## monoclinic SnGeSi2O8 in C2
RPBE results
remark: doubtful: it includes the strain energy of another functional's geometry
mixing enthalpy with respect to C2221 SnSiO4 and C2221 GeSiO4: 1.266 meV per atom